{"formula": "CoSi2", "sg": "Fm-3m", "case": "cleavage through a sheet of Ir on Co sites in the (111) plane, fluorite-type structure, 2.05 Ir per nm² or 1 per 4 primitive cells of the plane, neutral cell, cut between atomic planes 1.53 Å apart, with Si outermost on both sides", "xc": "RPBE on rescaled r2SCAN geometries", "remark": "not checked against measurements", "change in unrelaxed cleavage energy per Ir atom with respect to the pristine crystal [eV]": -0.40, "maximum traction under rigid separation (estimated at the r2SCAN peak-traction opening) [GPa]": 24.1, "peak traction change Δσ_max/σ_max,0 relative to the pure crystal (estimated at the r²SCAN peak opening) [%]": -4.2}
{"formula": "TiN", "sg": "Fm-3m", "case": "(100) cleavage with Ir replacing Ti atoms at the fracture plane, 1 Ir per 4 primitive 2D cells (2.79 nm⁻²), neutral cell, cleavage plane between layers 2.12 Å apart, both faces expose Ti and N", "xc": "r2SCAN+rVV10 on r2SCAN geometries", "remark": "not checked against measurements", "change in unrelaxed cleavage energy per Ir atom with respect to the pristine crystal [eV]": -1.29, "maximum traction under rigid separation (estimated at the r2SCAN peak-traction opening) [GPa]": 31.0, "peak traction change Δσ_max/σ_max,0 relative to the pure crystal (estimated at the r²SCAN peak opening) [%]": -8.7}